Computed values

According to r2SCAN+rVV10, hexagonal Zr$_{3}$AsTe$_{3}$ (P6$_{3}$/m) has a bulk modulus of 52 GPa.